Calculated properties

r2SCAN+rVV10 predicts that a ferroelectric o-phase (Pca21) Hf₀.₅Zr₀.₅O₂ (001) layer between two grounded W (110) contacts (8 cation planes thick, ordered alloy, bcc W strained to fit the film, abrupt single-domain model, polarization counted from cubic fluorite, with 1/2 O removed for each outermost cation at its top interface, polarized toward the top interface, at the interface that the polarization points toward) (remark: not checked against measurements; the film reconstructed here) has a 2D density of Hf(film)···W(electrode) close contacts of 15.1 per nm², a minimum d(Hf–W) across the interface (film Hf, electrode W) of 2.80 Å and an average length of interfacial contacts between Hf atoms of the film and W atoms of the electrode of 3.26 Å. r2SCAN+rVV10 predicts that a short-circuited WN(0001)/Hf₀.₅Zr₀.₅O₂(001)/WN(0001) capacitor with a polar Pca2_1 film and N-terminated electrodes (8 cation planes thick, ordered alloy, NiAs-type WN strained to fit the film, abrupt single-domain model, polarization counted from cubic fluorite, at the interface that the polarization points toward) (remark: not checked against measurements; the electrode is strained by up to 7.2%; the relaxation didn't fully converge; an electrode reconstructed; the film reconstructed here) has a 2D density of Hf(film)···W(electrode) close contacts of 15.1 per nm², a minimum d(Hf–W) across the interface (film Hf, electrode W) of 3.07 Å and an average length of interfacial contacts between Hf atoms of the film and W atoms of the electrode of 3.65 Å.